DFT results

Task: estimate the HSE06 hybrid DFT result for the neutral oxygen interstitial in In₂Pt₅ (space group Cccm) (28-atom host supercell, Pt-rich regime) (remark: doubtful: it includes the strain energy of another functional's geometry).
Answer: formation energy E_f 0.2 eV

Task: estimate the r2SCAN+SOC result for a neutral iridium monovacancy in IrTi₃ (space group Immm) (36-atom host supercell, Ti-rich regime) (remark: doubtful: it includes the strain energy of another functional's geometry).
Answer: formation energy E_f 1.4 eV

Q: What does r2SCAN+D3(BJ)-ATM+SOC give for a neutral indium monovacancy (site 2 of 5) in ordered InAs₀.₂Sb₀.₈ (space group Cm) (vs. pure elements, 30 atoms/cell) (remark: doubtful: it includes the strain energy of another functional's geometry)?
A: The formation energy E_f is 2.8 eV.

Q: What does r2SCAN meta-GGA give for a neutral niobium monovacancy (next to 3 Cu, 1 Ru and 4 W) in CuRuW₂Nb₄ (space group R3̄m) (vs. pure elements, 32 atoms/cell)?
A: The formation energy E_f is 3.5 eV.

Task: estimate the HSE06 hybrid DFT result for a neutral calcium monovacancy (13-fold site) in AgMg₂Ca₃ (space group P4/mmm) (vs. pure elements, 24 atoms/cell) (remark: doubtful: it includes the strain energy of another functional's geometry).
Answer: formation energy E_f 0.9 eV

Task: estimate the PET-MAD-S 1.6 (machine-learned potential) result for a neutral platinum-on-copper antisite in CuPt₆Hf (space group P4/mmm) (vs. pure elements, 32 atoms/cell).
Answer: formation energy E_f 0.9 eV

Task: estimate the DFT (PBEsol) result for a neutral copper-on-antimony antisite (site 1 of 2) in CuPd₁₂Sb₃ (space group P4/mmm) (vs. pure elements, 32 atoms/cell).
Answer: formation energy E_f 1.6 eV

Task: estimate the HSE06 hybrid DFT result for a neutral copper-on-magnesium antisite (13-fold site) in CuIrMg₄ (space group P4/mmm) (vs. pure elements, 24 atoms/cell) (remark: doubtful: it includes the strain energy of another functional's geometry).
Answer: formation energy E_f 0.9 eV

Task: estimate the DFT (PBEsol) result for a neutral barium-on-indium antisite (next to 2 Ag and 3 In) in In₆AgBa (space group P4/mmm) (vs. pure elements, 32 atoms/cell).
Answer: formation energy E_f 0.8 eV

Q: What does optB88-vdW give for a neutral native magnesium interstitial in ordered Mg₀.₄Cd₀.₆S₀.₈Te₀.₂ (space group R3m) (vs. pure elements, 40 atoms/cell) (remark: doubtful: it includes the strain energy of another functional's geometry)?
A: The formation energy E_f is 2.3 eV.

Task: estimate the r2SCAN+SOC result for the neutral nitrogen interstitial in ordered Ta₀.₅Nb₀.₅C (space group P6̄m2) (vs. pure elements, 32 atoms/cell) (remark: doubtful: it includes the strain energy of another functional's geometry).
Answer: formation energy E_f 1.7 eV

Task: estimate the r2SCAN meta-GGA result for a neutral silver monovacancy in CuAgO₂ (space group P6₃/mmc) (vs. pure elements, 32 atoms/cell).
Answer: formation energy E_f 1.5 eV